Simulation summary

- InAsSe in P21/m: r2SCAN+rVV10 B0 31 GPa
- defect chalcopyrite CdGa2Te4 in I-4: r2SCAN+rVV10 B0 33 GPa
- S2 Sc4 Te1 in Cmcm: r2SCAN+rVV10 B0 91 GPa
- Ba1 O7 Sr1 Ta2 in Immm: r2SCAN B0 132 GPa
- O8 V2 W1 in Cm: r2SCAN B0 95 GPa
- N6 Y1 Zr5 in C2/m: r2SCAN+rVV10 B0 251 GPa
- Ca3 Mn4 Nd1 O12 in Pm: r2SCAN B0 195 GPa
- Fe2 Ga1 Ni5 in P4/mmm: r2SCAN B0 196 GPa
- Be1 Hf1 Si1 in P6₃/mmc: r2SCAN B0 153 GPa
- In32AsP31 in P-43m: r2SCAN+rVV10 B0 70 GPa
- Br1 Ni2 Te4 in Cmcm: r2SCAN+rVV10 B0 33 GPa
- Fe5 Ni6 Si1 in C2/m: r2SCAN B0 194 GPa
- Hg2 O4 Si1 in Pbcn: r2SCAN+D4 B0 36 GPa
- Ca47CrSn16O16 in I4/mmm: r2SCAN B0 61 GPa
- Cd1 Cl6 K1 Rb3 in R-3c: r2SCAN+rVV10 B0 20 GPa
- Ge1 Pd4 Si1 in Pnma: r2SCAN B0 173 GPa
- Cu1 Pb3 Zr5 in P6₃/mcm: r2SCAN B0 110 GPa
- Bi1 Hf1 Rh1 in F-43m: r2SCAN B0 139 GPa
- Nd5 Ni1 S4 in C2/m: r2SCAN B0 81 GPa
- Ge5 Te6 in R-3m: r2SCAN+rVV10 B0 40 GPa
- As2 Ba2 O11 Te1 Zn2 in P2₁/c: r2SCAN B0 49 GPa
- O20 Sn1 Ti9 in C2/m: r2SCAN B0 202 GPa
- Ca8 Fe8 La8 Mn7 O48 Rh1 in P1: r2SCAN+U B0 185 GPa
- Hf1 N2 Zn1 in Pna2₁: r2SCAN B0 152 GPa
- La5 S1 Sb4 in I4/m: r2SCAN+rVV10 B0 61 GPa
- N1 Zn1 Zr2 in P6₃/mmc: r2SCAN B0 137 GPa
- Fe1 Gd2 Ni1 in P6₃/mmc: r2SCAN B0 47 GPa
- As23 Cu44 Sr7 in Fm-3m: r2SCAN B0 96 GPa
- N2 O11 Zr7 in P1: r2SCAN B0 205 GPa
- Lu1 Mo1 O4 in C2/c: r2SCAN+U B0 175 GPa
- Ti₄CH₃ in R-3m: r2SCAN B0 163 GPa
- GdHfB4 in P6/mmm: r2SCAN B0 202 GPa